Simulation summary

Crystal; Symmetry; Case; Functional; Remark; Computed band gap [eV]
PdS₂O₅; C2/c; -; evGW0@r2SCAN; -; 3.2
Al₂AgNi₆; Fmmm; with the lattice vectors of Pd₆AgAl₂; hybrid DFT (HSE06); -; 0.0
LuInGe₂O₇; C2/m; -; DFT (PBEsol); -; 2.8
Mn₂GeSn; P4/mmm; -; hybrid DFT (HSE06); not the ground state; 0.0
C₂H₃N₅O₂; P2₁2₁2₁; -; DFT-LDA; -; 3.6
Ni₄Pt₃Mn; P4/mmm; (001) in-plane biaxial strain of +0.5%; HSE12s; not the ground state; 0.0
C₁₆H₁₁N₃; P1̄; under 1 GPa; HSE06+D3; -; 2.5
In₄Sr₄AsP₃; Pm; -; DFT (r2SCAN); -; 0.0